* HCl (space group #176): PBE+D3 formation energy from the elements -0.58 eV/atom
* BaNi2Sb2 (space group #139): r2SCAN+rVV10 V/N 22.5 A^3/atom
* CuSbTe2 (space group #160): hybrid DFT (HSE06) calculated band gap Eg 0.55 eV
* Ti3RhH4 (space group #123): DFT (r2SCAN) net spin moment 0.00 μB per atom
* 2H-LiNbSe2 (space group P63/mmc), temperature: 300: r2SCAN+D4 highest directional κL at room temperature (r2SCAN+vdW) 13.0 W/mK, lattice thermal conductivity anisotropy κ_max/κ_min at room temperature (dispersion-corrected r2SCAN) 4.7, Tr(κL)/3 of the isotopically pure material at room temperature (BTE, r2SCAN functional) 10.18 W/mK, mean relative phonon linewidth at room temperature (dispersion-corrected r2SCAN) 1.9 %, four-phonon (4ph) share of scattering among the phonons responsible for heat transport at room temperature from the Peierls–Boltzmann equation in r2SCAN 7 %, thermal-conductivity-weighted median phonon mean free path at room temperature from r2SCAN BTE calculations 28.0 nm
* InTaS2 (space group #187): r2SCAN+rVV10 spectral width of the hyperbolic region 0.21 eV, chroma 6, L* value 68, a* (CIE 1976 L*a*b*) 3, colour coordinate b* 6, lowest plasma energy ħω_p over all polarisations 2.91 eV
* Ba3In2MoO9 (space group #164): DFT (r2SCAN) net spin moment 0.00 μB per atom
* Ca2Pd (space group #62), wavelength: 300, thickness: 10: r2SCAN, from the optical spectrum plasma frequency of the Drude term 2.95 eV
* Pd2Cd2In (space group P4/mbm): DFT (PBEsol) isochoric thermal pressure coefficient γV at room temperature calculated with PBEsol 3.85 MPa/K
* Y3IrI3 (space group P63/mcm): r2SCAN+rVV10 crystal density 5.78 g cm⁻³, ΔE vs. competing phases 233 meV per atom, energy of cohesion 4.65 eV/atom, electronic DOS g(EF) 0.46 per eV per atom
* BaIn2P2 (space group #44), temperature: 300: Boltzmann equation in PET-MAD, on a structure that the potential relaxed and DFT didn't average lattice thermal conductivity at room temperature from the Boltzmann transport equation with a machine-learned potential 6.34 W/mK, phonon thermal conductivity in the direction of highest conductivity at room temperature from Boltzmann transport calculations with an ML potential 6.85 W/mK, lattice thermal conductivity along the least conductive direction at room temperature (BTE, machine-learned potential) 6.04 W/mK, lattice thermal conductivity anisotropy ratio κ_max/κ_min at room temperature (BTE, machine-learned potential) 1.13, average lattice thermal conductivity without isotope scattering at room temperature from the Boltzmann transport equation with a machine-learned interatomic potential 6.36 W/mK, mean relative phonon linewidth at room temperature (BTE, machine-learning potential) 2.0 %
* CaMg2N2 (space group #164): DFT (r2SCAN) V/N 13.2 A^3/atom